DFT results

Task: estimate the HSE result for substitutional C next to substitutional N in diamond-cubic Ge (at the measured lattice, charge -1, C3v symmetry, local vibrational mode: the highest of 3, 2-fold degenerate) (remark: the cell may be too small).
Answer: ω<sub>harm</sub> (64-site cell, 1 k-point) 721 cm^-1

Q: What does HSE give for Al on Y's site next to Al on Y's site in cubic Y2O3 in Ia-3 (charge +1, spin 1/2, on the Y site with 6 O at a mean 2.28 Å and the Y site with 6 O at a mean 2.28 Å, about C1 symmetry, nucleus: Y with 6 O at 2.21 to 2.50 Å, 2.5 Å from the atom with the most spin, mean of 2 alike) (remark: a lower, rearranged state exists; the isotropic part lacks core polarization)?
A: The ⁸⁹Y hyperfine A-tensor eigenvalue of smallest magnitude is 4.38 MHz, the ⁸⁹Y hyperfine A-tensor eigenvalue of second-largest magnitude is 4.45 MHz and the yttrium-89 principal hyperfine coupling of greatest magnitude is 4.97 MHz.

Task: estimate the HSE06-D3(BJ) result for the band of the antisymmetric N-C stretch of CH3 bonded to N (mixed with the rock of CH3 bonded to N; the 2nd highest in wavenumber of 3 such; one mode per cell) at the reacting site after the step Hf(NMe2)4 → Hf(NMe2)3* + NMe2* on adsorbate-free AlN(10-10) (cell area 0.9 nm²) (remark: not checked against measurements; this method's intensities are noisy here, and weak ones by twofold or more; the product may have lower forms).
Answer: out-of-plane IR intensity per cell 0.0 km/mol

Task: estimate the HSE06 on r²SCAN geometries result for a Ga atom (bonded to 4 O; 1.95 Å from the defect) at an O vacancy with one H 4.4 Å away (charge +1; as H on metal; the missing O was bonded to 2 Ga and 1 Zn; the metals nearest to the vacant site are Ga at 1.8 Å, Ga at 2.0 Å, Zn at 2.7 Å, Zn at 2.9 Å and Zn at 3.2 Å) in a-InGaZnO<sub>4</sub> model prepared by cooling at 3 K/ps (remark: such values missed their lab check; a learned potential made the glass).
Answer: quadrupole interaction constant C_Q of the ⁷¹Ga nucleus 18.2 MHz

Q: What does LAK on r²SCAN geometries give for an O atom (bonded to 1 In and 3 Zn; to 1 In and 2 Zn without the defect; 3.52 Å from the defect) at an O vacancy (charge +2; the missing O was bonded to 2 In and 2 Zn; nearest metals In at 2.4 Å, In at 2.4 Å, Zn at 2.5 Å, Zn at 2.5 Å and Zn at 2.8 Å) in amorphous In-Zn oxide (In:Zn = 1:2) (remark: such values missed their lab check; a learned potential made the glass; includes a lasting rearrangement of the glass)?
A: The ¹⁷O QCC (C_Q) is 3.71 MHz.

Q: What does detailed balance with unit sticking on rev-vdW-DF2 give for the C<sub>2</sub>H<sub>6</sub> adsorbate on Ir(100) (remark: this method missed its lab check on binding energies)?
A: The desorption rate constant at 200 °C, log10(k/s⁻¹) is 11.1, the desorption rate constant at 300 °C, log10(k/s⁻¹) is 11.5 and the desorption rate constant at 400 °C, log10(k/s⁻¹) is 11.8.

Q: What does r²SCAN-D4//ωB97X-D3(BJ) give for the gas-phase reaction of WO<sub>2</sub>Cl<sub>2</sub> with (CH<sub>3</sub>)<sub>3</sub>CNH<sub>2</sub> giving WO<sub>2</sub>((CH<sub>3</sub>)<sub>3</sub>CNH)Cl and HCl (remark: the same calculation in ωB97M-V missed its lab check on transition metals' reaction enthalpies)?
A: The Δ<sub>r</sub>H(298 K) is 14.9 kJ/mol.

Q: What does GGA-PBEsol give for diffusion of the pair of substitutional S and a vacancy on Cu sites along the (101)[010] symmetric tilt grain boundary in θ-CuAl2 (remark: not checked against measurements; the defect's lowest form includes an antisite, and might come apart; a lower structure of the clean boundary exists)?
A: The defect segregation energy with respect to bulk CuAl<sub>2</sub> (negative = bound) is -0.61 eV.

Q: What does harmonic transition-state theory on r²SCAN+rVV10//rev-vdW-DF2 give for HCOOH(ads) → COOH(ads) + H(ads) on Rh(111) at a F precoverage of 9.9 nm⁻² (surface cell area 1.01 nm²) (remark: the same calculation in rev-vdW-DF2 missed its lab check on clean surfaces' barriers; the barrier may be too high, as the path starts above the reactants' lowest state; any barrier to entering the layer is left out; the slab's lower magnetic state isn't used)?
A: The log10 γ (reaction probability per gas-phase collision with the surface, no blocking by the layer, 300 °C) is -0.1.

Task: estimate the B3LYP-D4/C-PCM result for the first transition state in the aqueous cleavage of the Si-N bond of SiF2-NH in the ring SiF2NH(SiH2NH) (a cluster model of silicon nitride) by HF with H3O⁺ (3 further explicit waters, etchant at 1 mol/L, its parts already together, associative path; at this point: Si-F forms and H transfer).
Answer: internuclear distance of the scissile Si–N bond to the leaving group 1.701 Å, unsigned wavenumber of the imaginary mode 136 cm^-1, length of the partially formed Si-F bond 2.458 Å and angle between the incoming and leaving groups at the reaction center 166 °

Q: What does optB86b-vdW on r²SCAN geometries give for tantalum impurity atoms dissolved in NV in P-6m2 (Δμ<sub>i</sub> ≤ 0 and vacancy E<sub>f</sub> ≥ 0 as the only bounds on the rich limits, no limits from other compounds) (remark: the same calculation in r2SCAN missed its lab check)?
A: The activation energy for V-vacancy-mediated diffusion at equilibrium under V-rich conditions, referenced to the most stable site is 7.25 eV and the equilibrium activation energy Q for diffusion via V vacancies in the N-rich limit, measured from its lowest-energy site is 4.51 eV.

Task: estimate the LAK ΔSCF on r²SCAN geometries result for a Zn atom (neighbours O at 1.90, 1.95 and 2.08 Å; H at 1.61 Å; nearest metal In at 3.21 Å; 1.61 Å from the defect) at interstitial H (charge -1; as H on metal; nearest metals Zn at 1.6 Å, Ga at 1.8 Å, Zn at 2.9 Å, Ga at 3.0 Å and Ga at 3.3 Å) in amorphous In-Ga-Zn oxide (In:Ga:Zn = 1:1:2) (remark: not checked against measurements; a learned potential made the glass; usually not the lowest form at this charge; includes a lasting rearrangement of the glass; without the cell's charged background, about 0.2 eV higher per unit of positive charge).
Answer: Zn 2p core-level binding energy shift relative to the Zn average in the defect-free film -0.62 eV

Task: estimate the HSE06 on r²SCAN geometries result for a Zn atom (bonded to 4 O at 1.88 to 2.12 Å) in Ga-Zn-O in the amorphous phase (Ga:Zn at. ratio 1:5) (defect-free quenched configuration #3) (remark: such values missed their lab check; a learned potential made the glass).
Answer: C_Q (e²qQ/h) of ⁶⁷Zn 26.0 MHz

Task: estimate the RPBE result for hcp-Ru STGB (10-12)[1-210] with V solute (area per solute atom of 0.69 nm²) (remark: only its sign in r2SCAN was checked against measurements).
Answer: Rice-Wang change in cleavage work per impurity atom (negative when embrittling), impurity left in place on cleavage 0.28 eV

Task: estimate the HSE06 on r²SCAN geometries result for Pb-substituted 3C-SiC (F-43m) at a doping level of 3.0×10²¹ atoms/cm³ (6.25% of C lattice positions) (neutral dopants in a periodic supercell, undoped r2SCAN lattice parameters, without SOC) (remark: not checked against measurements; the doped cell is a semimetal).
Answer: theoretical energy gap between the highest occupied and lowest unoccupied bands of the doped cell on the k-point mesh 0.000 eV

Task: estimate the HSE06 ΔSCF on r²SCAN geometries result for Ga on Al's site next to Si on Al's site in alpha-Al2O3 in R-3c (charge +1, atom: O with 1 Si at 1.75 Å, 2 Al at 1.90 to 2.00 Å and 1 Ga at 2.18 Å, 1.8 Å from the defect) (remark: such values missed their lab check).
Answer: O 1s core-level binding energy shift from the defect-free crystal 0.69 eV